DFT results

With r2SCAN+rVV10 with HSE06 band edges, we obtain for H vacancy in KF·2H2O in Pmc21 (site 2b at 0.5 0.27 0.71) an unpaired-electron count n_unp at a net charge of 0 of 1 and an unpaired-electron count n_unp at a net charge of -1 of 0.00.

Calculations on the Se_Ge defect in copper germanium selenide (Cu₂GeSe₃) in Cc, No. 9 with r2SCAN with HSE06 band edges (remark: further charges may be stable) yield an unpaired-electron count n_unp at a net charge of 0 of 0.00, an unpaired-electron count n_unp at a net charge of -1 of 1 and an unpaired-electron count n_unp at a net charge of -2 of 0.00.

Calculations on the Si_P defect in silver cadmium phosphide Ag₂Cd₃P₁₀ in R3m, No. 160 (at (0, 0, 0.53), Wyckoff 3a) with r2SCAN with HSE06 band edges yield an unpaired-electron count n_unp at a net charge of 0 of 1 and an unpaired-electron count n_unp at a net charge of -1 of 0.00.

With r2SCAN+rVV10 with HSE06 band edges, we obtain for Li on Zn's site in Zn4TeSe3 in P-43m (remark: further charges may be stable) an unpaired-electron count n_unp at a net charge of 0 of 1 and an unpaired-electron count n_unp at a net charge of -1 of 0.00.

With r2SCAN with HSE06 band edges, we obtain for the Sr_Zn defect in strontium zinc sulfide Sr₂ZnS₃ in Pnma, No. 62 an unpaired-electron count n_unp at a net charge of +1 of 1 and an unpaired-electron count n_unp at a net charge of 0 of 0.00.

With r2SCAN with HSE06 band edges, we obtain for the Oᵢ defect in Hf₃GeO₈ in P4̄3m, No. 215 (remark: further charges may be stable) an unpaired-electron count n_unp at a net charge of +1 of 1, an unpaired-electron count n_unp at a net charge of 0 of 0.00 and an unpaired-electron count n_unp at a net charge of -2 of 0.00.

With r2SCAN with HSE06 band edges, we obtain for the Hᵢ defect in ordered inverse spinel dizinc titanate an unpaired-electron count n_unp at a net charge of +1 of 0.00, an unpaired-electron count n_unp at a net charge of 0 of 1 and an unpaired-electron count n_unp at a net charge of -1 of 0.00.

With r2SCAN with HSE06 band edges, we obtain for the Cl_S defect in rhodium tin sulfide RhSnS in P2₁/c, No. 14 (remark: further charges may be stable) an unpaired-electron count n_unp at a net charge of +1 of 0.00 and an unpaired-electron count n_unp at a net charge of 0 of 1.